TlAlF4 (I4/mcm); r²SCAN; electron mass m* in the basal (ab) plane 0.40 m0; electron effective mass along c 2.6 m0
MgMnHfSe4 (Imma); r²SCAN; energy separation to the next valence band of the same spin 0.00 eV
Sc2IO6 (P42/mnm, no. 136); HSE06; calculated Eg 0.00 eV
Sr3NiInO6 (C2/c, no. 15); r²SCAN+U; magnitude of e²qQ/h at the In site 222 MHz; maximum indium nuclear quadrupole resonance (NQR) frequency 36.8 MHz
C12H12O6P2 (P21/c); r²SCAN+rVV10; b-axis hole effective mass 3.5 m0; hole effective mass mh* at 22° to the [10−1] axis 4.0 m0; hole effective mass mh* at 14° to the [101] axis 7.9 m0
Zr3CoGe2 (Pnma, no. 62); r²SCAN; cell volume per atom 18.4 Å^3/atom
Ag2SiTe3 (Imm2); r²SCAN+rVV10; volume-normalised absorption cross-section of a small spherical particle in water over 400–700 nm 6.6 μm²/μm³; volume-normalised absorption cross-section of a small spherical particle in water over 700–1350 nm 3.8 μm²/μm³
EuHfSi2O7 (C2, no. 5); HSE06; calculated direct band gap 2.72 eV; calculated electronic band gap Eg with SOC included 2.46 eV